Computed values

Sb2Se3, Te substituting for Se (site 1 of 2) in a sheet, 1 in 18 by r²SCAN (remark: doubtful: the result may have an error that comes from the set-up or the analysis) -> electron affinity (EA) 3.9 eV
orthorhombic Cu₂S₂SeSi (No. 44), (0 1 0) slab, 16.5 Å slab by mBEEF -> electron affinity (EA) 4.1 eV
BrSbSr₂, (001) surface slab, ~10 Å thick ({100} of the parent cubic lattice) by r²SCAN -> electron affinity (EA) 2.6 eV
rhombohedral ordered Cd₀.₂Hg₀.₄Zn₀.₄Te (No. 160), (0 1 0) slab, 4.5 Å slab by HSE -> electron affinity (EA) 3.2 eV
cubic potassium hexafluoronickelate (No. 225), (1 1 0) slab, 11.4 Å slab by r²SCAN -> electron affinity (EA) 6.3 eV
Cs₂F₆RbSc, (110) surface slab, roughly 13 angstroms thick, using the ordered phase's crystallographic axes, outermost fluorine atoms replaced by chlorine by DFT-LDA -> electron affinity (EA) 2.7 eV
rhombohedral DySe₂Tl (No. 166), (112̄0) slab, 4.1 Å slab by GGA-PBEsol -> electron affinity (EA) 5.0 eV
NiAs-type magnesium telluride (No. 194), (112̄0) slab, 8.4 Å slab by HSE -> electron affinity (EA) 3.7 eV
monoclinic As₃B₂In₂Sb (No. 8), (0 1 0) slab, 3.7 Å slab by GGA-PBEsol -> electron affinity (EA) 4.1 eV
monoclinic Cs₂NaO₄V (No. 11), (0 1 0) slab, 12.3 Å slab by HSE03+SOC -> electron affinity (EA) 1.1 eV
monoclinic ordered GeS₀.₄Se₀.₂Te₀.₄ (No. 8), (0 1 0) slab, 5.9 Å slab by HISS -> electron affinity (EA) 4.5 eV
CdSb₂Sn, (110) surface slab, t ≈ 14 Å, outermost Sb atoms replaced with P by r²SCAN -> electron affinity (EA) 4.4 eV
hexagonal BrHOSr (No. 186), (112̄0) slab, 6.2 Å slab by r²SCAN -> electron affinity (EA) 1.4 eV
monoclinic IrPS₃Se (No. 12), isolated sheet, number of layers: 2 by r2SCAN+D3(BJ) -> electron affinity (EA) 4.2 eV
cubic F₆KRb₂Rh (No. 225), (1 1 0) slab, 6.3 Å slab by GGA-PBEsol -> electron affinity (EA) 2.2 eV
trigonal ordered Cs₀.₅Na₀.₅CdSb (No. 164), (112̄0) slab, 4.8 Å slab by r2SCAN+D3(BJ)-ATM -> electron affinity (EA) 2.6 eV